| formula | system | theory | smallest O–Ru–O valence angle [°] | widest angle at ruthenium between two Ru–O bonds [°] |
|---|---|---|---|---|
| gaseous Ru(acac)2(CO)2⁺ | doublet, cation of: bis(acetylacetonato)dicarbonylruthenium | ωB97X-D3(BJ) | 87 | 178 |
| gaseous RuO3F2⁻ | doublet, anion of: difluorotrioxoruthenium | ωB97X-D3(BJ) | 113 | 124 |